Simulation summary

We ran r2SCAN meta-GGA on Ag interstitial at the perfect screw (0°) dislocation in CdTe [F-43m] (Burgers vector 1/2⟨110⟩, line along ⟨110⟩, core structure: shuffle set, in the middle of a six-membered ring, one defect per 18.5 Å of line) (remark: this method missed its lab check in Si; the core shifts or is rebuilt, so it depends on the defects' spacing) and found that its dislocation binding energy of the defect with charge +1, positive if attractive is 0.47 eV.

When a zero-bias junction of FE Hf0.5Zr0.5O2(001) (Pca2_1) with Ti-terminated TiN(111) on both sides (8 cation planes thick, ordered alloy, rock-salt TiN strained to fit the film, single domain, polarization counted from cubic fluorite, with Ga in place of all the outermost cations and 1/2 O removed for each outermost cation at its top interface, polarized toward the top interface) is calculated with PBEsol with a finer k-mesh on r²SCAN+rVV10 geometries (remark: the same calculation in HSE06 missed its lab check; an interface reacted), the n-type Schottky barrier with polarisation pointing away from the interface is 0.81 eV, the n-type Schottky barrier with polarisation pointing towards the interface is 1.38 eV, the hole injection barrier at the electrode from which the polarization points away is 3.24 eV and the hole barrier Φ_h at the interface with positive bound polarization charge is 2.67 eV.